Relaxed structures from a DFT study of P on As's site at the Ga core of the 90° Shockley partial in GaAs (F-43m)

They can include metastable forms and reference structures, such as a clean host or a free molecule. Learned potentials proposed many of the starting structures, and made any amorphous part.

The defect in the dipole's cell (As287Ga288P, charge +2), relaxed in r2SCAN:
576
Lattice="19.6274 -19.6999 0.0151 21.968 19.6999 -0.0305 0 0 16.0337" pbc="T T T"
As 10.981 -10.255 0.015
As 17.968 -10.247 0.007
As 24.879 -10.235 0.002
Ga 20.287 -9.431 0.006
As 20.323 -6.973 0.011
As 27.203 -6.994 0.007
Ga 22.641 -6.151 0.007
Ga 29.506 -6.201 0.023
Ga 15.7 -6.139 0.009
As 15.823 -3.682 0.009
As 22.762 -3.692 0.008
As 29.563 -3.745 0.015
Ga 18.185 -2.867 0.015
Ga 25.083 -2.865 -0.001
As 3.396 -0.436 0.002
As 18.503 -0.421 0.036
Ga 20.836 0.421 0.004
As 35.446 2.825 -0.002
As 21.138 2.868 0.006
As 14.355 2.99 0.003
Ga 16.644 3.747 0.009
Ga 23.473 3.704 -0.001
As 30.603 6.101 0.027
As 16.709 6.181 0.013
As 23.582 6.158 0
Ga 19.006 6.987 0.002
Ga 25.912 6.968 0.001
Ga 32.939 6.954 -0.006
As 12.136 9.416 -0.009
As 19.022 9.433 0.005
As 25.946 9.429 -0.006
Ga 14.434 10.209 0.029
Ga 28.272 10.247 0.003
Ga 21.32 10.257 -0.007
As 21.276 12.712 -0.014
As 28.244 12.713 -0.018
Ga 16.69 13.464 -0.01
Ga 23.577 13.53 -0.021
Ga 18.849 16.798 -0.027
Ga 30.588 3.616 0.083
As 14.405 12.645 0.07
Ga 31.874 -3.017 0.216
Ga 13.891 0.608 0.298
As 32.432 -0.627 0.722
Ga 11.626 0.635 1.325
As 34.726 -0.619 1.735
As 12.219 -3.527 1.877
As 28.79 -0.478 1.949
Ga 24.324 0.425 1.938
As 10.992 2.953 1.873
Ga 6.483 3.763 1.916
As 16.981 -16.816 2.004
Ga 19.282 -15.98 2.004
As 19.168 -13.53 2.006
As 26.046 -13.503 1.985
Ga 14.47 -12.744 2.011
Ga 21.469 -12.708 2.002
As 14.466 -10.26 2.007
As 21.438 -10.256 2.006
As 28.311 -10.268 1.999
Ga 30.617 -9.507 2.005
Ga 9.818 -9.4 2.022
Ga 16.8 -9.432 2.014
Ga 23.739 -9.431 2.007
As 30.606 -7.082 2.012
As 16.839 -6.963 2.024
As 23.769 -6.981 2.009
As 9.829 -6.904 2.002
Ga 19.177 -6.152 2.017
Ga 26.074 -6.176 2.006
Ga 12.168 -6.031 1.96
As 4.999 -3.704 2.007
As 19.303 -3.692 2.026
As 26.166 -3.72 2.002
Ga 35.106 -3.038 2.006
Ga 7.325 -2.888 2.03
Ga 21.642 -2.859 2.009
Ga 28.47 -2.934 2.015
Ga 14.673 -2.822 1.995
As 6.888 -0.432 1.984
As 21.965 -0.412 1.996
Ga 4.515 0.429 1.985
Ga 39.269 0.431 1.962
As 4.23 2.881 1.979
As 17.709 2.869 2.018
As 24.637 2.87 1.992
Ga 34.155 3.572 2.003
Ga 20.021 3.697 2.013
Ga 27.011 3.666 1.999
Ga 13.234 3.847 1.973
As 27.089 6.135 1.999
As 34.102 6.073 1.99
As 20.126 6.15 2.008
As 13.276 6.254 2.006
Ga 29.437 6.937 2.037
Ga 8.709 7.001 1.954
Ga 15.585 6.993 2.016
Ga 22.436 6.981 2.004
As 15.585 9.424 2.029
As 22.469 9.437 2
As 29.463 9.426 2.008
Ga 17.876 10.242 2.01
Ga 24.783 10.256 1.997
As 17.833 12.688 2.006
As 24.75 12.716 1.988
Ga 20.117 13.521 1.993
Ga 27.066 13.535 1.988
As 20.004 15.975 1.978
Ga 22.282 16.813 1.97
As 21.96 19.272 1.969
Ga 32.891 -6.303 2.117
As 15.152 -0.407 2.113
Ga 17.466 0.419 2.072
As 31.71 2.77 2.135
As 32.854 -3.872 2.24
Ga 31.034 0.395 2.452
P 11.586 -0.318 3.703
Ga 11.165 -2.69 3.933
As 38.075 -0.431 3.905
Ga 27.645 0.403 3.904
Ga 35.69 0.415 3.873
Ga 9.931 3.767 3.899
As 20.44 -16.822 4.006
Ga 22.723 -15.981 4.004
As 15.675 -13.541 4.01
As 22.615 -13.537 4.008
Ga 17.996 -12.715 4.009
Ga 24.902 -12.714 4.001
As 10.982 -10.266 4.02
As 17.97 -10.257 4.012
As 24.866 -10.273 4.008
Ga 27.162 -9.479 4.002
Ga 13.302 -9.391 4.002
Ga 20.288 -9.439 4.011
As 20.327 -6.982 4.014
As 27.159 -7.047 4.01
As 13.324 -6.897 3.982
Ga 29.468 -6.335 4.015
Ga 22.64 -6.154 4.011
Ga 15.682 -6.112 4.027
Ga 8.672 -6.036 4.011
As 29.46 -3.921 4.003
As 36.237 -3.77 4.029
As 22.76 -3.7 4.009
As 15.774 -3.644 4.042
As 8.701 -3.516 3.999
Ga 3.783 -2.895 4.005
Ga 18.16 -2.852 4.027
Ga 25.075 -2.878 4.003
As 3.443 -0.434 3.995
As 25.345 -0.425 3.978
Ga 1.117 0.425 3.985
Ga 20.866 0.421 4.032
Ga 7.512 0.657 4.003
As 28.15 2.825 4.025
As 14.268 2.876 3.97
As 21.153 2.87 4.011
As 35.417 2.857 3.991
As 7.605 3.037 3.974
Ga 16.585 3.683 4.015
Ga 23.488 3.701 4
Ga 37.753 3.702 3.97
As 16.68 6.138 4.02
As 9.85 6.202 3.959
As 23.596 6.161 4.002
Ga 32.94 6.939 4.003
Ga 12.14 7.018 4.008
Ga 18.984 6.96 4.011
Ga 25.927 6.981 4.001
As 12.127 9.442 4.015
As 19.012 9.412 4.009
As 25.969 9.451 3.997
Ga 14.441 10.193 4.042
Ga 21.311 10.246 4.005
Ga 28.3 10.286 4.004
As 21.272 12.703 3.997
As 28.303 12.774 3.988
Ga 16.689 13.48 4.018
Ga 23.572 13.524 3.99
As 23.455 15.981 3.977
Ga 18.851 16.817 3.975
As 18.508 -0.408 4.095
Ga 13.941 0.41 4.066
Ga 30.571 3.608 4.131
As 30.597 6.094 4.069
As 14.422 12.621 4.081
Ga 31.668 -3.045 4.244
As 31.151 -0.641 4.771
Ga 10.932 0.626 5.717
As 28.849 -0.625 5.763
As 34.776 -0.482 5.921
Ga 39.246 0.423 5.918
As 21.976 19.283 5.95
As 16.962 -16.822 6.007
Ga 19.271 -15.991 6.01
As 19.159 -13.537 6.016
As 26.05 -13.494 6.016
Ga 14.507 -12.701 6.014
Ga 21.464 -12.717 6.016
As 21.43 -10.264 6.018
As 28.314 -10.262 6.005
As 14.483 -10.232 6.003
Ga 30.614 -9.479 6.036
Ga 9.817 -9.406 6.024
Ga 16.815 -9.424 6.015
Ga 23.731 -9.442 6.011
As 30.605 -7.053 6.042
As 16.854 -6.964 6.014
As 23.755 -6.994 6.017
As 9.827 -6.911 6.019
Ga 19.188 -6.152 6.017
Ga 26.06 -6.204 6.015
Ga 12.17 -6.062 6
As 26.126 -3.759 6.015
As 5.011 -3.701 6.001
As 19.316 -3.697 6.016
As 12.226 -3.562 5.994
Ga 28.425 -3.029 5.988
Ga 7.337 -2.881 5.979
Ga 21.653 -2.865 6.015
Ga 35.079 -2.945 6.015
As 6.886 -0.419 6.045
As 21.982 -0.419 6.024
Ga 4.521 0.433 5.995
Ga 24.303 0.436 6.002
As 4.242 2.885 5.992
As 17.694 2.868 6.025
As 24.62 2.88 6.012
As 10.986 3.01 5.958
Ga 20.018 3.69 6.012
Ga 26.977 3.695 6.002
Ga 34.235 3.689 6.033
Ga 6.492 3.775 6.031
Ga 13.308 3.776 6
As 20.125 6.148 6.014
As 13.273 6.204 6.006
As 27.078 6.155 6.013
As 34.155 6.152 6.006
Ga 8.716 7.004 5.974
Ga 15.579 6.979 6.028
Ga 22.439 6.976 6.006
Ga 29.421 6.965 6.046
As 15.582 9.414 6.044
As 22.473 9.434 6.006
As 29.457 9.443 6.017
Ga 17.878 10.227 6.014
Ga 24.788 10.253 6.001
As 17.843 12.671 6.01
As 24.756 12.716 5.993
Ga 20.121 13.529 5.999
Ga 27.073 13.535 5.989
As 20.008 15.987 5.983
Ga 22.29 16.823 5.98
Ga 32.901 -6.291 6.095
Ga 14.638 -2.782 6.066
Ga 17.301 0.43 6.078
As 31.909 2.823 6.149
As 32.868 -3.858 6.173
As 14.878 -0.324 6.203
Ga 32.55 0.441 6.457
As 10.224 -0.438 7.773
Ga 10.85 -2.857 7.936
As 25.502 -0.423 7.943
Ga 27.897 0.415 7.899
Ga 35.929 0.392 7.874
As 20.439 -16.822 8.011
Ga 22.724 -15.989 8.019
As 15.679 -13.528 8.021
As 22.625 -13.535 8.016
Ga 17.999 -12.706 8.023
Ga 24.903 -12.675 8.016
As 10.981 -10.255 8.033
As 17.968 -10.247 8.024
As 24.88 -10.235 8.015
Ga 13.312 -9.416 8.01
Ga 20.287 -9.431 8.023
Ga 27.184 -9.436 8.009
As 20.323 -6.973 8.027
As 27.202 -6.991 8.02
As 13.351 -6.939 7.988
Ga 22.641 -6.151 8.023
Ga 29.506 -6.2 8.039
Ga 8.599 -6.139 8.028
Ga 15.702 -6.14 8.019
As 36.23 -3.793 8.002
As 8.515 -3.674 8.024
As 15.83 -3.682 8.017
As 22.762 -3.692 8.023
As 29.562 -3.744 8.032
Ga 3.822 -2.873 8.018
Ga 18.191 -2.866 8.023
Ga 25.083 -2.865 8.014
As 3.505 -0.412 8.04
As 18.517 -0.42 8.021
As 38.226 -0.437 7.953
Ga 1.134 0.423 7.998
Ga 20.846 0.424 8.003
As 35.447 2.827 8.014
As 7.643 2.925 8.003
As 21.142 2.871 8.019
As 28.185 2.854 7.983
As 14.378 3.009 8.037
Ga 23.475 3.706 8.014
Ga 37.757 3.714 7.996
Ga 9.887 3.81 8
Ga 16.662 3.762 8.036
As 30.602 6.101 8.044
As 9.853 6.23 7.979
As 16.72 6.194 8.033
As 23.584 6.161 8.016
Ga 12.154 7.002 8.015
Ga 19.016 6.997 8.022
Ga 25.914 6.972 8.018
Ga 32.938 6.954 8.011
As 12.139 9.425 8.013
As 19.03 9.442 8.022
As 25.949 9.434 8.012
Ga 21.327 10.267 8.01
Ga 28.274 10.251 8.022
As 21.287 12.722 8.003
As 28.249 12.719 8.004
Ga 16.692 13.466 8.008
Ga 23.59 13.543 7.998
As 23.484 16.002 7.983
Ga 18.851 16.799 7.99
Ga 7.945 0.482 8.061
Ga 30.587 3.616 8.1
Ga 14.438 10.214 8.05
As 14.407 12.649 8.088
Ga 31.872 -3.017 8.233
Ga 13.901 0.63 8.327
As 32.429 -0.627 8.739
Ga 11.683 0.622 9.418
As 34.724 -0.617 9.751
As 12.256 -3.586 9.894
As 16.985 -16.813 10.017
Ga 19.287 -15.981 10.02
As 19.17 -13.53 10.021
As 26.048 -13.493 10.005
Ga 14.47 -12.742 10.027
Ga 21.473 -12.709 10.02
As 14.465 -10.258 10.023
As 21.439 -10.256 10.023
As 28.308 -10.248 10.012
Ga 30.619 -9.499 10.027
Ga 9.816 -9.401 10.042
Ga 16.799 -9.43 10.03
Ga 23.74 -9.43 10.023
As 30.607 -7.076 10.03
As 16.838 -6.961 10.038
As 23.768 -6.98 10.025
As 9.831 -6.906 10.029
Ga 26.073 -6.174 10.021
Ga 12.182 -6.07 9.969
Ga 19.176 -6.15 10.032
As 5.031 -3.672 10.032
As 19.302 -3.689 10.04
As 26.165 -3.718 10.019
Ga 35.106 -3.036 10.022
Ga 21.641 -2.857 10.024
Ga 28.468 -2.934 10.032
Ga 14.698 -2.813 10.008
As 28.787 -0.477 9.968
As 21.962 -0.41 10.006
Ga 24.321 0.425 9.953
Ga 39.283 0.435 9.965
As 4.24 2.875 10.004
As 10.986 2.939 9.956
As 17.728 2.872 10.037
As 24.636 2.87 10.008
Ga 34.155 3.573 10.019
Ga 20.031 3.703 10.03
Ga 27.01 3.666 10.015
Ga 6.482 3.773 9.991
Ga 13.229 3.839 10.011
As 27.089 6.135 10.016
As 34.101 6.073 10.006
As 20.135 6.156 10.026
As 13.281 6.251 10.034
Ga 8.704 7.028 9.978
Ga 15.588 6.995 10.038
Ga 22.443 6.988 10.022
As 15.588 9.427 10.049
As 22.476 9.446 10.017
As 29.463 9.425 10.026
Ga 17.879 10.245 10.027
Ga 24.79 10.268 10.015
As 17.837 12.691 10.023
As 24.765 12.731 10.006
Ga 20.121 13.526 10.009
Ga 27.082 13.562 10.011
As 20.011 15.98 9.992
Ga 22.29 16.818 9.984
As 21.981 19.277 9.964
Ga 32.893 -6.299 10.135
Ga 7.35 -2.801 10.063
As 15.222 -0.402 10.1
Ga 4.663 0.433 10.051
Ga 17.512 0.417 10.063
Ga 29.436 6.937 10.054
As 7.054 -0.337 10.17
As 31.709 2.77 10.152
As 32.854 -3.87 10.258
Ga 31.032 0.395 10.47
As 11.78 -0.378 11.701
Ga 11.185 -2.765 11.941
As 38.08 -0.429 11.908
Ga 27.64 0.402 11.922
Ga 35.693 0.416 11.884
As 20.438 -16.821 12.022
Ga 22.723 -15.986 12.025
As 15.675 -13.537 12.027
As 22.617 -13.539 12.024
Ga 17.997 -12.713 12.024
Ga 24.903 -12.71 12.022
As 10.982 -10.267 12.038
As 17.969 -10.255 12.029
As 24.864 -10.268 12.026
Ga 27.159 -9.471 12.021
Ga 13.304 -9.393 12.023
Ga 20.288 -9.436 12.027
As 20.324 -6.979 12.031
As 27.158 -7.041 12.027
As 13.325 -6.903 12.008
Ga 29.467 -6.331 12.033
Ga 22.639 -6.153 12.028
Ga 15.681 -6.112 12.043
Ga 8.67 -6.016 12.035
As 29.459 -3.918 12.021
As 36.239 -3.767 12.044
As 22.756 -3.698 12.027
As 8.698 -3.502 12.033
Ga 3.781 -2.881 12.019
Ga 25.072 -2.878 12.021
Ga 18.163 -2.849 12.045
As 3.445 -0.424 11.99
As 25.338 -0.424 11.996
Ga 1.125 0.426 11.984
Ga 20.872 0.422 12.05
As 28.148 2.825 12.042
As 14.297 2.871 11.99
As 21.158 2.871 12.03
As 35.418 2.858 12.005
As 7.58 3.002 12
Ga 16.593 3.69 12.031
Ga 23.49 3.701 12.018
Ga 37.754 3.704 11.985
Ga 9.856 3.826 11.965
As 16.688 6.142 12.038
As 9.851 6.248 11.969
As 23.598 6.162 12.02
Ga 32.94 6.939 12.02
Ga 12.144 7.029 12.033
Ga 18.989 6.964 12.028
Ga 25.928 6.983 12.018
As 19.015 9.415 12.026
As 12.133 9.451 12.034
As 25.971 9.453 12.014
Ga 21.313 10.249 12.021
Ga 28.301 10.291 12.021
As 21.273 12.705 12.013
As 28.306 12.778 12.008
Ga 16.692 13.483 12.035
Ga 23.573 13.528 12.006
As 23.456 15.984 11.991
Ga 18.853 16.819 11.988
As 15.779 -3.644 12.06
As 18.521 -0.406 12.11
Ga 14.075 0.4 12.092
Ga 30.57 3.607 12.147
As 30.597 6.093 12.086
Ga 14.444 10.2 12.06
As 14.425 12.626 12.098
Ga 31.668 -3.043 12.261
Ga 8.087 0.615 12.271
As 31.15 -0.64 12.789
Ga 10.312 0.612 13.355
As 28.847 -0.624 13.781
As 34.781 -0.48 13.935
Ga 39.239 0.422 13.925
As 10.949 2.929 13.929
As 21.962 19.281 13.946
As 16.957 -16.823 14.023
Ga 19.266 -15.99 14.023
As 19.158 -13.537 14.031
As 26.044 -13.495 14.036
Ga 14.507 -12.698 14.033
Ga 21.463 -12.716 14.028
As 21.429 -10.263 14.034
As 28.31 -10.252 14.024
As 14.482 -10.228 14.027
Ga 9.816 -9.405 14.04
Ga 16.814 -9.421 14.033
Ga 23.73 -9.44 14.029
As 16.851 -6.961 14.034
As 23.754 -6.993 14.035
As 9.828 -6.912 14.034
Ga 26.06 -6.205 14.035
Ga 12.171 -6.059 14.029
Ga 19.185 -6.15 14.037
As 26.126 -3.759 14.034
As 4.994 -3.71 14.013
As 19.312 -3.694 14.039
As 12.224 -3.569 14.033
Ga 28.424 -3.028 14.006
Ga 21.65 -2.864 14.035
Ga 35.081 -2.944 14.031
Ga 7.296 -2.825 14.005
As 6.734 -0.411 14.035
Ga 4.458 0.423 14.026
Ga 24.297 0.436 14.024
As 4.229 2.882 14.014
As 17.699 2.864 14.04
As 24.619 2.879 14.031
Ga 13.241 3.721 13.996
Ga 20.019 3.688 14.03
Ga 26.976 3.694 14.02
Ga 34.236 3.689 14.049
Ga 6.484 3.77 14.014
As 20.125 6.146 14.031
As 13.264 6.166 14.017
As 27.077 6.155 14.029
As 34.156 6.152 14.023
Ga 8.706 7.016 13.985
Ga 15.562 6.964 14.041
Ga 22.438 6.973 14.023
As 22.47 9.431 14.022
As 29.457 9.442 14.033
Ga 17.873 10.221 14.03
Ga 24.784 10.249 14.018
As 17.84 12.666 14.026
As 24.749 12.709 14.008
Ga 20.116 13.525 14.014
Ga 27.063 13.533 14.003
As 20.003 15.983 13.998
Ga 22.282 16.821 13.992
Ga 30.612 -9.477 14.052
As 30.605 -7.05 14.059
Ga 32.901 -6.289 14.111
Ga 14.637 -2.786 14.085
As 21.973 -0.417 14.051
Ga 17.327 0.423 14.108
Ga 29.421 6.964 14.062
As 15.578 9.403 14.06
As 32.869 -3.856 14.189
As 14.93 -0.338 14.242
As 31.91 2.823 14.165
Ga 32.553 0.441 14.473
As 10.187 -0.381 15.674
Ga 10.808 -2.776 15.933
Ga 27.897 0.416 15.917
Ga 35.931 0.39 15.891
Ga 9.869 3.792 15.926
As 20.424 -16.823 16.03
Ga 22.709 -15.984 16.02
As 15.679 -13.53 16.039
As 22.619 -13.533 16.033
Ga 17.998 -12.706 16.039
Ga 24.899 -12.675 16.026
Ga 13.309 -9.408 16.036
Ga 27.184 -9.441 16.031
As 13.346 -6.927 16.021
Ga 8.592 -6.137 16.034
As 36.229 -3.795 16.019
As 8.502 -3.676 16.019
Ga 3.795 -2.888 16.023
As 25.502 -0.424 15.962
As 38.229 -0.437 15.97
Ga 1.065 0.418 16.019
Ga 7.896 0.427 15.98
As 7.631 2.891 15.988
As 28.186 2.854 16.001
Ga 37.755 3.713 16.014
As 9.845 6.216 15.981
Ga 12.145 6.99 16.011
As 23.462 15.987 15.999
